Computed values

When a free-standing (100) film of 6 cation layers cut from polar orthorhombic (Pca21) ZrO2 (polar axis c, with 1 × (O replaced by 2 F) on each face per 26 Å² cell) is calculated with HSE06 on r2SCAN+rVV10 geometries (remark: not checked against measurements; the k-mesh can miss a band edge), the ionisation energy (mean of both faces) is 9.09 eV, the electron affinity (mean of both faces) is 3.37 eV and the calculated band gap (counting any surface states) is 5.72 eV. When GaN (wurtzite), In content 8.33% of cation sites ((0001) film at +1% biaxial strain, one quasi-random Ga44In4N48 cell) is calculated with DFT (LDA) (remark: not checked against measurements), the longitudinal sound speed along c at open circuit is 7.73 km/s. When water attack on Si(GeH₃)(SiH₃)(OH)–H (molecular model of SiGe) with Si–H bond scission in the aqueous phase (3 further explicit waters, in pure water, direct path with no adduct) is calculated with B3LYP-D4/C-PCM (remark: this method missed its lab check), the Gibbs energy rise at 25 °C (between the two points that set ωB97M-V's barrier) is 115.8 kJ/mol. When polar orthorhombic (Pca2_1) ZrO₂, Y on 12.5% of cation sites, Ti on 6.25% of cation sites, compensating O vacancies on 3.12% of O sites (stress-free, one quasi-random Zr26Y4Ti2O62 cell) is calculated with r2SCAN+rVV10 (remark: the polar phase is strongly distorted), the mean Bader charge of Y is 2.26 e, the mean Bader charge of Zr is 2.68 e, the mean Bader charge of Ti is 2.33 e and the mean Bader charge of O is -1.35 e. We ran PBEsol Born charges on the cell's unreacted Si-H bonds (3, held in place) around the step SiH2(g) + H* → SiH3* (at a surface Si atom at a step's edge; with very narrow terraces) on bilayer-stepped, H-terminated 4H-SiC(0001̄) (2.6 nm² cell) (remark: not checked against measurements; the product may have lower forms; rough, from few k-points) and found that its summed infrared intensity of their stretches (after the step, field normal to the surface) is 12 km/mol. We ran scalar-relativistic r2SCAN on a pair of neutral Na and Cs atoms in vacuum (lowest electronic state found) and found that its highest occupied orbital energy (2 Å apart) is -2.93 eV, its highest occupied orbital energy (2.2 Å apart) is -2.89 eV, its highest occupied orbital energy (2.4 Å apart) is -2.85 eV, its highest occupied orbital energy (2.6 Å apart) is -2.80 eV, its highest occupied orbital energy (2.8 Å apart) is -2.75 eV and its highest occupied orbital energy (3 Å apart) is -2.70 eV. We ran ωB97M-V//ωB97X-D3(BJ) on the gas-phase dissociation SiH3(NsBu2)⁺ → SiH2(NsBu2)⁺ + H (remark: not checked against measurements) and found that its dissociation energy at 0 K is 2.05 eV. When gadolinium-doped ZrO₂ in the polar Pca2_1 phase, Gd on 18.8% of cation sites with compensating V_O on 4.69% of O sites (stress-free, one quasi-random Zr26Gd6O61 cell) is calculated with DFT (LDA) (remark: not checked against measurements; the polar phase is strongly distorted; a more distorted form of the stress-free polar phase is lower; 4f levels left out), the calculated band gap (counting any defect levels) is 3.47 eV. We ran LAK on r2SCAN geometries on an O atom (bonded to 2 In and 1 Zn; 3.98 Å from the defect) at interstitial H (charge -1; as H on metal; nearest metals Zn at 1.8 Å, In at 1.9 Å, Zn at 2.9 Å, Ga at 3.0 Å and Zn at 3.2 Å) in amorphous indium gallium zinc oxide with an atomic ratio of In:Ga:Zn = 1:1:2 (remark: such values missed their lab check; a learned potential made the glass; usually not the lowest form at this charge) and found that its quadrupole coupling C_Q of ¹⁷O is 3.72 MHz. We ran RPBE ΔSCF on r2SCAN+rVV10 geometries on a surface Ru atom (bonded to 6 Al and 4 Ru, and to S of the adsorbate; 0.1 Å above the adsorbate-free surface's top heavy atom; one of 2 alike) beside reacted COS (split into CO (on Ru) and S (on Al and Ru)) on bare RuAl(110) (coverage 1.00 per nm²) (remark: its lab check passed, but had no case like this; other products may be lower) and found that its core-level Ru 3d5/2 binding-energy shift (relative to the substrate's own line) is 0.30 eV. When a P vacancy defect in zinc-blende GaP (charge -2, spin 1/2, about C2 symmetry, nucleus: P with 4 Ga at 2.34 to 2.41 Å, 2.41 Å from the atom with the most spin, mean of 2 alike) is calculated with hybrid DFT (HSE06) (remark: this charge is never the stable one; the isotropic part lacks core polarization), the isotropic ³¹P hyperfine coupling a is 85.6 MHz and the axial ³¹P hyperfine coupling b (A∥ = a + 2b) is 10.1 MHz. When a ferroelectric Pca2_1 ZrO₂(001) film sandwiched between Mo(110) electrodes under short-circuit conditions (6 cation planes thick, bcc Mo strained to fit the film, abrupt single-domain model, polarization counted from cubic fluorite) is calculated with r2SCAN+rVV10 (remark: not checked against measurements; the film is so thin that its interfaces distort its middle), the out-of-plane polarization in the film's middle as a share of the bulk's is 97 %. When the reaction [C4H9S]* + HfCp2Cl2 → Cl* + [C4H9S]Hf(C5H5)2Cl (HfCp2Cl2 = dichlorobis(cyclopentadienyl)hafnium) at a full inhibitor layer of butanethiol (bound by BuSH + OH* → C4H9S* + H2O; 3.3 per nm²), less one molecule per cell, on non-crystalline HfO₂ with 6.7 surface OH groups per square nanometer (1.19 nm² cell, gas at 10 Pa) is calculated with transition-state theory on HSE06-D3(BJ)//r2SCAN+rVV10 (remark: not checked against measurements; from a constrained structure, not a true saddle; in the adsorbed product the ligand only bridges to the surface; one patch of a glass that a learned potential made; the constraint may raise the top; the products lie above the transition state; with estimated vibrations), the log10 of the net rate per site in s⁻¹, ignoring competing reactions (150 °C) is -3.2, the log10 of the net rate per site in s⁻¹, ignoring competing reactions (250 °C) is -1.7 and the log10 of the net rate per site in s⁻¹, ignoring competing reactions (350 °C) is -0.9. We ran DFT (LDA) on nickel-doped HfO₂ in the polar Pca2_1 phase, Ni on 3.12% of cation sites with compensating V_O on 1.56% of O sites (stress-free, one quasi-random Hf31NiO63 cell) (remark: not checked against measurements) and found that its mean optical permittivity is 5.18. When the complex formed by substitutional Au and substitutional B in c-Si (charge +1, spin 1/2, about C3v symmetry, nucleus: Si with 1 B at 2.06 Å and 3 Si at 2.38 to 2.39 Å, 2.06 Å from the atom with the most spin, mean of 3 alike) is calculated with r2SCAN on HSE06 geometries (remark: sensitive to the k-mesh; rough, as it's sensitive to the k-mesh; the isotropic part lacks core polarization), the isotropic ²⁹Si hyperfine coupling a is 11.0 MHz and the axial ²⁹Si hyperfine coupling b (A∥ = a + 2b) is -0.81 MHz. When gaseous MoF3Cl2⁺ (singlet, cation of: dichlorotrifluoromolybdenum) is calculated with ωB97X-D3(BJ), the shortest Mo-F distance (center to ligand) is 1.781 Å, the longest Mo-F distance (center to ligand) is 1.801 Å, the Mo-Cl distance (center to ligand) is 2.142 Å, the Cl-Mo-Cl angle is 113 degrees, the smallest Cl-Mo-F angle is 93 degrees and the largest Cl-Mo-F angle is 124 degrees.